First-principles data

r²SCAN run on PbPo (Fm-3m), (110) surface, 13.9 Å film finished: electron affinity = 4.01 eV
PBEsol run on La₂PAs(112̄0) surface (R3̄m), 8.5 Å thick finished: electron affinity = 3.26 eV
r2SCAN+D3(BJ)-ATM run on CdZnO₂(010) surface (Pna2₁), 3.4 Å thick finished: electron affinity = 4.18 eV
HSE06 run on Al₄PAsSb₂(010) surface (Cm), 10.4 Å thick finished: electron affinity = 4.30 eV